Formula & Symmetry & Case & Theory & Remark & Defect formation energy [eV] \\
\hline
HfB$_{2}$ & P$\bar{3}$m1, no. 164 & neutral vacant boron site, 54-atom supercell, B-rich conditions & DFT-PBEsol & - & 3.48 \\
AlGaMgO$_{4}$ & R3m, no. 160 & neutral vacant oxygen site (next to 1 Ga and 3 Mg), 28-site supercell, all Δμ = 0 relative to the elemental phases & SevenNet-0 (machine-learned potential) & - & 5.80 \\
HfZrTiN$_{3}$ & P3m1, no. 156 & neutral antisite zirconium on the titanium sublattice, 24-site supercell, all Δμ = 0 relative to the elemental phases & PET-OMat-S (machine-learned potential) & - & 0.02 \\
TaAsO$_{5}$ & P4/nmm, no. 129 & neutral native tantalum interstitial, 28-site supercell, all Δμ = 0 relative to the elemental phases & DFT-PBE & doubtful & -0.44 \\
Ni$_{2}$AsSb & P$\bar{6}$m2, no. 187 & neutral vacant arsenic site, 32-site supercell, all Δμ = 0 relative to the elemental phases & DFT-PBE & - & 1.48 \\
GeBiSbTe4 & R3m & neutral Sb interstitial, 28-atom cell, from the pure elements & DFT (LDA) & doubtful: it includes the strain energy of another functional's geometry & 2.10 \\
HfZrTi4N6 & C2/m & neutral Ti vacancy (site 1 of 2), 24-atom cell, from the pure elements & DFT-PBEsol & - & 3.84 \\
TaMoS$_{2}$Se$_{2}$ & P$\bar{6}$m2, no. 187 & neutral vacant selenium site, 24-site supercell, all Δμ = 0 relative to the elemental phases & r²SCAN+D3(BJ) & - & 3.20 \\
SrTiO$_{2}$Se & P4mm, no. 99 & neutral vacant selenium site, 30-site supercell, all Δμ = 0 relative to the elemental phases & DFT-PBEsol & - & 3.07 \\
Ti$_{4}$GaAlC$_{2}$ & P$\bar{6}$m2, no. 187 & neutral vacant gallium site, 32-site supercell, all Δμ = 0 relative to the elemental phases & PW91 & doubtful: it includes the strain energy of another functional's geometry & 2.52 \\
TiSb$_{2}$ & I4/mcm, no. 140 & neutral native titanium interstitial, 24-atom supercell, Ti-rich conditions & DFT (r2SCAN) & - & 2.88 \\
Sc$_{7}$Cl$_{10}$ & C2/m, no. 12 & neutral vacant scandium site (site 3 of 4), 51-atom supercell, Cl-rich conditions & vdW-DF-C09 & doubtful: it includes the strain energy of another functional's geometry & -3.27 \\